Simulation summary

A C atom (in C2H6In; bonded to 3 H and In; one of 2 alike) of the adsorbed product of the step InMe3 → InMe2* + Me* on pristine TiN(100) (coverage 0.86 × 10¹⁴ cm⁻²) was studied in r²SCAN on r²SCAN+rVV10 geometries (remark: the product may have lower forms), where its Bader atomic charge q(C) in the electronic ground state equals -0.39 e, its C Bader charge (core-hole state, incl. hole charge) equals -1.21 e and its ΔN_Bader of the adsorbate (core-hole state minus ground state, overestimates charge transfer) equals 0.58.

An As vacancy defect complexed with Sn at the Ga position (VAs–SnGa) in GaAs (charge +1, spin 1/2, about Cs symmetry, nucleus: Ga with 4 As at 2.45 to 2.46 Å, 4.13 Å from the atom with the most spin, mean of 2 alike) was studied in DD-PBE0 on HSE06 geometries (remark: this charge is never the stable one; the isotropic part lacks core polarization), where its isotropic hyperfine parameter a(⁶⁹Ga) equals 122 MHz and its Ga-69 dipolar hyperfine constant A_dip (A∥ = A_iso + 2A_dip) equals 5.57 MHz.

Within RPBE//rev-vdW-DF2, the reaction CH2NC* → CH2* + CN* on Al/Cu-terminated η2-CuAl(001) (axes b < c < a) (remark: not checked against measurements) is found to have a ΔrE for separately adsorbed species of -0.81 eV.

Within PBEsol on r²SCAN+rVV10 geometries, a slab model of the tetragonal Hf0.5Zr0.5O2 (101) surface (P42/nmc, free-standing, 5 cation layers) (indices based on a 3.6 × 3.6 × 5.2 Å unit cell, layered Hf/Zr ordering, bare surfaces) (remark: not checked against measurements; it may have no barrier to the lower form; only metastable) is found to have a surface formation energy (mean of both faces) of 1.22 J/m², an E_rel (reference: bulk monoclinic P21/c) of 449.1 meV per cation and a magnitude of the vacuum-level offset between the two faces of 0.02 eV.

An O atom (bonded to 4 In; to 3 In without the defect; 2.64 Å from the defect) at an O vacancy (charge +2; the missing O was bonded to 3 In; nearest metals In at 2.3 Å, In at 2.3 Å, In at 2.4 Å, Zn at 3.1 Å and In at 3.6 Å) in amorphous indium-zinc oxide (2:1 In:Zn) was studied in r2SCAN meta-GGA (remark: such values missed their lab check; a learned potential made the glass), where its C_Q(¹⁷O) equals 3.06 MHz and its asymmetry ηQ of the quadrupole coupling tensor equals 0.51.

Within r2SCAN meta-GGA, an In atom (with a share of the trapped electrons; neighbours O at 2.10, 2.13, 2.15 and 2.26 Å; nearest metal In at 2.67 Å; 4.56 Å from the defect) at interstitial H (charge -1; as a hydroxyl; nearest metals In at 2.6 Å, Zn at 2.6 Å, In at 2.6 Å, In at 2.9 Å and Zn at 2.9 Å) in amorphous indium-zinc oxide (1:1 In:Zn) (remark: a learned potential made the glass; metals trap two of the electrons, and in HSE06 such forms are almost never as stable as charge +1; includes a lasting rearrangement of the glass) is found to have a sphere-projected s population difference for the same atom (defective minus defect-free) of 0.07.

Within rev-vdW-DF2, an ordered monolayer of the amine C18H39N (R-NH2 → RNH2*, R = octadecyl) on clean GaN(10-10) (3.04 × 10¹⁴ molecules/cm², 1 per cell) (remark: not checked against measurements; protons moved, so the layer isn't quite the equation's product) is found to have a ΔE_rxn per molecule (vs uncoated surface + gas, negative if favourable) of -3.44 eV and a grafting energy per unit area from the vapour onto the ungrafted surface (negative = favourable) of -10.5 eV/nm².

thermal ALD of Ti5Si3 on Si/Ti-terminated Ti5Si3(0001) from TiCpCl3, then SiH2I2 (doses: 10 Pa for 2 s then 100 Pa for 10 s, with 5 s purges) was studied in a mean-field microkinetic model on optB88-vdW//rev-vdW-DF2 (worse than guessing on published processes) (remark: this model missed its lab check; the model has no sink for the precursor's carbon, so any that stays limits growth; no growth of Ti5Si3; that may be false, as this functional puts deposition too far uphill), where its net Si GPC at 100 °C equals 0.00 atoms/nm² and its net Ti GPC at 100 °C equals 0.00 atoms/nm².

In_i in amorphous Ta50N32O18 (initially placed in the largest voids and relaxed, averaged over sites) was studied in RPBE on r²SCAN geometries (remark: not checked against measurements; a learned potential made the glass), where its solution energy relative to bulk In equals 2.24 eV.

Within r²SCAN+rVV10, the reaction Zn-O + H2 → Zn-H + H-O of one molecule with one Zn-O bond in InGaZnO4 (amorphous) (at one 2.05 Å bond picked for a low transition state, with the attacked Zn bonded to 4 O, and the leaving O to 2 Ga and 2 Zn at angles of 99°, 113° and 126° to the bond, before the molecule comes) (remark: a learned potential made the glass) is found to have a q_Bader(attacked Zn) of 1.31 e and a Bader charge on the leaving O atom of -1.29 e.

Within r²SCAN with a full core hole, an O atom (neighbours In at 2.12 Å (which has 5 O), In at 2.18 Å (5 O), In at 2.19 Å (5 O), In at 2.23 Å (6 O); 2.71 Å from the defect) at an O vacancy (charge +2; the missing O was bonded to 2 In, 1 Ga and 1 Zn; nearest metals In at 2.3 Å, In at 2.5 Å, Ga at 2.5 Å, Zn at 2.5 Å and In at 3.3 Å) in amorphous oxide with a metal composition of In:Ga:Zn = 1:2:1 (1 eV broadening, energies calibrated against the measured ZnO peak) (remark: such values missed their lab check; a learned potential made the glass) is found to have an O K-edge absorption onset at a cross section of 0.25 Mb of 531.41 eV, an O K-edge XAS centroid (528–548 eV) of 538.16 eV, a X-ray absorption peak energy Ep (O K edge, 1st of 2 peaks) of 532.6 eV and a photon energy of O K-edge absorption peak 2 of 2 of 541.0 eV.

Within r²SCAN+rVV10, the reaction H(g) + F* → HF(g) (abstraction by a radical) at a surface Si atom at a step's edge on otherwise H-covered 4H-SiC(000-1) with bilayer steps (a neighbouring Si bears H, 2.62 nm² cell) is found to have a d(H–F) at the TS (bond formed) of 1.09 Å, a R(Si-F) in the transition-state geometry, bond broken of 2.08 Å and a lower bound on ν_imag at the transition state of 595 cm-1.